Simulation summary

cubic perovskite SrFeO3 (Pm-3m), Ta substituting for Sr, 1 in 7 by PBEsol (remark: doubtful: the cell isn't fully relaxed) -> N(E) within ~0.4 eV of E$_F$ 0.368 states/eV per atom, degree of spin polarisation around E$_F$ -47.44 %, total magnetization of the cell 21.96 Bohr magnetons, highest spin moment of any atom 2.700 Bohr magnetons
SnGe6Si9 (Pm), P substituting for Si (site 1 of 9), 1 in 18 by LDA -> ΔE$_{sub}$ 0.21 eV
Nb$_{12}$TaSb$_3$ (Pmmm, no. 47), neutral Sb antisite on the Nb site (SbNb) (site 2 of 5), 32-atom supercell by PBEsol (remark: doubtful: the average over energy may be far from the value at the Fermi level itself, and can even change the other way) -> N(E) within ~0.4 eV of E$_F$ 0.725 states/eV per atom
Sn$_4$Ge$_{10}$SiC (P1, no. 1) by LDA -> enthalpy of formation 0.18 eV per atom
SnHgCs$_2$Te$_4$ (I-42m, no. 121), (100) surface, slab thickness = 9.0 Å by PBEsol -> E$_{vac}$ − E$_{CBM}$ 3.91 eV
Ga$_5$InSb$_6$ (R3, no. 146), neutral Sb vacancy (VSb) (site 2 of 4), 24-atom supercell, referenced to the pure elements by PET-OMat-S (machine-learned potential) -> E$_f$ 2.55 eV
ZrCa$_2$O$_4$ (Pbam, no. 55) by rigid-ion Morse (force field) (remark: without LO-TO splitting) -> highest optical phonon frequency at Γ 767 cm^-1
NiBi2F8, neutral Bi vacancy in a sheet, 33-atom cell by PBEsol -> total magnetization of the cell 7 Bohr magnetons, highest spin moment of any atom 1.832 Bohr magnetons
AuCu2Sn3 (R-3c) by HSE06 -> N(E) within ~0.4 eV of E$_F$ 0.289 states/eV per atom
AgCuPd$_2$La$_2$Ca$_2$ (Cm, no. 8) by r²SCAN+SOC -> atomic volume 25.3 Å^3/atom
InHf$_4$MgN$_2$ (P-6m2, no. 187), (11-20) surface, slab thickness = 8.0 Å by r²SCAN+SOC -> WF 3.39 eV
ordered Cd$_{0.75}$Zn$_{0.25}$Se$_{0.5}$Te$_{0.5}$ (R3m, no. 160), neutral Cd vacancy (VCd) (next to 3 Se and 1 Te), 32-atom supercell, referenced to the pure elements by HSE06 (remark: doubtful: it includes the strain energy of another functional's geometry) -> E$_f$ 4.01 eV
NiRh$_8$ (I4/mmm, no. 139), (110) surface, slab thickness = 16.9 Å by PBEsol -> N(E) within ~0.2 eV of E$_F$ 1.628 states/eV per atom
Sn$_7$In$_2$ (P-31m, no. 162), (10-10) surface, slab thickness = 9.9 Å by LDA (remark: doubtful: the cells may differ in a second way, such as a distortion that only some of them made, so their differences needn't come from the stated change) -> WF 3.99 eV
BaVAsO6 (P312), (11-20) surface, 10.0 Å film by HSE06 -> E$_{vac}$ − E$_{CBM}$ 4.49 eV
chalcopyrite GaAlAs2 (I-42d), (110) surface, 14.0 Å film by WC -> ionization potential 5.13 eV
NiPtSi$_2$ (P2$_1$/m, no. 11) by r²SCAN -> incompressibility 188 GPa
calcium scandate (Cmcm, no. 63), substitutional Na impurity at the Ca site (NaCa), 1-in-6 replacement by MACE-MPA-0 (machine-learned potential) -> ΔE$_{sub}$ 3.33 eV
PtFe$_3$ (Pm-3n, no. 223), substitutional Ni impurity at the Pt site (NiPt), 1-in-8 replacement by PBEsol+DMFT -> largest lasting magnetic moment of any d shell in the paramagnetic regime 2.223 Bohr magnetons, maximum short-time (τ = 0) d-shell moment 2.593 Bohr magnetons
Zn$_2$V$_3$N (P4$_1$32, no. 213), (001) surface, slab thickness = 6.5 Å by PBEsol -> surface formation energy 2.99 J/m^2
SnVO$_2$ (R-3m, no. 166) by PBEsol+DMFT -> largest lasting magnetic moment of any d shell in the paramagnetic regime 1.976 Bohr magnetons, maximum short-time (τ = 0) d-shell moment 2.191 Bohr magnetons
Fe14CoSi (Cmmm), neutral Fe vacancy (site 1 of 6), 32-atom cell, from the pure elements by PBEsol -> E$_f$ 2.40 eV
SnGaMg$_5$ (P4/mmm, no. 123), substitutional Al impurity at the Ga site (AlGa), 1-in-8 replacement by PET-OMAD-S (machine-learned potential) -> ΔE$_{sub}$ 0.66 eV
Sr2ZnNAs (P21/m), (100) surface, 13.0 Å film by HSE06 -> E$_{vac}$ − E$_{CBM}$ 1.46 eV